Computed values

compound & space group & case & functional & remark & result \\
\hline
TaN & Fm-3m & unsupported 0.44-nm-thick nanosheet with (100) faces, made, thickness of 2 atomic planes & r²SCAN & this method missed its lab check on elements' work functions & work function 3.27 eV \\
initially unpassivated rhodium (100) surface with chlorine adsorbed to an areal density of 3.5 atoms/nm² & - & simulation cell with a 1.15 nm² cross-section parallel to the surface & r2SCAN+rVV10 & its electronic state is in doubt; this method missed its lab check on level shifts & work function 4.98 eV; change in work function from the unmodified surface -0.22 eV \\